First-principles data

Ca₄Mg₂As₂BiSb (Cm), +0.5% uniaxial strain parallel to [001] by LDA => hole conductivity effective mass (directional harmonic mean) 0.349 m_0
orthorhombic PbCsBr₃, -0.8% uniaxial strain parallel to [010] by WC => computed energy band gap 2.78 eV
NbZrC₂ (P3̄m1) by r²SCAN+SOC => heat of formation -0.88 eV/atom
ZnBa₂O₂Cl₂ (C2/m) by DD-RSH-CAM => computed minimum vertical band gap 7.089 eV
ordered In₀.₂Al₀.₈As₀.₈Sb₀.₂ (R3m), -0.5% isotropic strain within the (0001) plane by HSE06 => volume 25.0 Å³ per atom
GeCu2O4 (C2/c), -1.5% biaxial strain in the (110) plane by HSE06 => volume 10.7 Å³ per atom
ordered Sn₀.₂Si₀.₈C (P3m1) by GFN1-xTB (tight binding) => volume 11.7 Å³ per atom
Al₄Co₃Ni (P4/mmm) by r²SCAN+rVV10 => volume 11.3 Å³ per atom